Calculated properties

We ran r2SCAN ΔSCF on r2SCAN+rVV10 geometries on a C atom (bonded to 3 H and Al; C-Al 1.99 Å) of intact adsorbed AlMe3 on non-crystalline HfO2 carrying 6.7 fluorine atoms per nm² of surface (at a coverage of 0.84/nm²) (remark: its lab check passed, but had no case like this; one small patch, and a learned potential made the glass; the surface is metastable, as it has a lower form) and found that its E_B(C 1s) (adsorbate-free surface E_vac = 0, calibrated to one experimental line) is 288.74 eV. When water-induced In–As bond scission in aqueous In(OH)2(H2O)-AsH2 (a molecular model of InAs) (pure-water hydrolysis, 6 explicit water molecules added) is calculated with ωB97M-V/C-PCM//B3LYP-D4 (remark: this method missed its lab check; the change with temperature is unreliable; the metal has fewer neighbors than in many solids, so may react far more easily than its film; the metal may hold too few waters; ωB97M-V's barriers on metals are below measured ones), the log10 of the reaction rate per bond in 1/s from the Eyring equation for pure water at 80 °C is -6.8 and the log10 of the reaction rate per bond in 1/s from the Eyring equation for pure water at 160 °C is -3.3.